Computed values

tetragonal NbNi2Si2 (#139) was studied in r2SCAN meta-GGA, where its K_0 equals 209 GPa.